First-principles data

| formula | space group | case | method | remark | result |
|---|---|---|---|---|---|
| Ba₄PdP₂ | I4̄2d, #122 | Cu substituting for Pd, 1 in 4 | r²SCAN | doubtful | substitution energy 1.5 eV |
| Ga6Al2AsSb7 | P3m1 | neutral Ga vacancy (site 5 of 6), 48-atom cell | HSE12s | doubtful: a hybrid seldom loses a moment, so this one has probably kept a false state from its start | calculated gap between filled and empty levels 0.000 eV; net spin moment of the cell 0.000 μB; largest spin moment on one atom 0.328 μB |
| Zr₃C₂N | P3̄m1, #164 | - | GGA-PBEsol | - | lowest optical phonon at the zone centre (negative if imaginary) 143.7 cm⁻¹ |
| CeNi₉Si₂ | I4₁/amd, #141 | - | SevenNet-l3i5 (machine-learned potential) | - | formation energy -0.5 eV/atom |
| V₈Sn | I4/mmm, #139 | - | PET-OMAD-S (machine-learned potential) | - | formation energy 0.0 eV/atom |
| PtPd₂Ni₄(112̄0) surface | R3m, #160 | 4.0 Å film | GGA-PBEsol | - | surface energy 2.3 J/m2 |
| A15 V₃Au | - | Re substituting for vanadium, 1 in 24 | MACE-MPA-0 (machine-learned potential) | - | substitution energy 0.0 eV |
| pyrite-type FeTe2 | Pa-3 | (001) surface, 6.2 Å film | r2SCAN+rVV10 | - | ionization potential 4.9 eV |
| WRh₅(010) surface | Amm2, #38 | 5.4 Å film | HSE | - | density of states within about 0.2 eV of the Fermi level 0.738 states/eV per atom |
| BaAg₂GeS₄(010) surface | I222, #23 | 10.3 Å film | r²SCAN | - | electron affinity 3.8 eV |
| Hf2VRh5 | Pbam | - | WC | - | density of states within about 0.4 eV of the Fermi level 0.752 states/eV per atom |
| V₃Cu₂ | I4/mmm, #139 | - | PET-OMat-S (machine-learned potential) | - | elastic constant C44 48.07 GPa; Poisson's ratio (Hill average) 0.344; longitudinal speed of sound in a polycrystal 5.788 km/s; transverse speed of sound in a polycrystal 2.824 km/s; elastic Debye temperature 402.8 K |
| HfRh₂Co | P4/mmm, #123 | neutral Co-on-Hf antisite defect, 32-atom cell | rMS-RPBEl | - | density of states within about 0.4 eV of the Fermi level 0.784 states/eV per atom; spin polarisation near the Fermi level -23.47 %; net spin moment of the cell 22.6 μB; largest spin moment on one atom 2.174 μB |
| HfPt₂S₃Se₃ | P3m1, #156 | Te substituting for Se (site 2 of 3), 1 in 12 | LDA | doubtful: it includes the strain energy of another functional's geometry | substitution energy 0.8 eV |
| Sc₂Mn₂CSi₂(100) surface | I4/mmm, #139 | 5.7 Å film | HSE | doubtful | work function 3.8 eV |
| Ba₆O₅F | C2/m, #12 | - | GGA-PBEsol | - | volume 21 Å³/atom |
| InGa2P3 | C2/m | - | r²SCAN | - | calculated smallest direct gap 1.103 eV |
| ordered NbNiGe₀.₅Si₀.₅ | P4mm, #99 | neutral Nb vacancy (next to 1 Ge, 4 Nb, 4 Ni and 4 Si), 24-atom cell, from the pure elements | SevenNet-0 (machine-learned potential) | - | formation energy 2.3 eV |
| Ca₃Mg₂Ga₄ | C2/m, #12 | - | GGA-PBEsol | - | lattice constant a 11.36 Å; lattice constant b 4.499 Å; lattice constant c 8.801 Å; density 3.549 g/cm³; mean distance to the nearest neighbour 2.807 Å; β of the conventional cell 111.3 ° |
| Sc2MnNiO6 | P21/c | (010) surface, 8.0 Å film | GGA-PBEsol | not the ground state | electron affinity 5.0 eV |
| Cu₂CoIrS₄ | Pm, #6 | - | GGA-PBEsol | - | formation energy -0.3 eV/atom |
| TiRu₃P₂ | Pmc2₁, #26 | - | r2SCAN+D3(BJ)-ATM | - | volume 13 Å³/atom |
| ordered Ga₁.₅Al₀.₅NAs(010) surface | Cm, #8 | 8.9 Å film | HSE | doubtful: it includes the strain energy of another functional's geometry | surface energy -0.1 J/m2 |
| BaLaNO(112̄0) surface | R3m, #160 | 7.5 Å film | GGA-PBEsol | - | ionization potential 2.2 eV |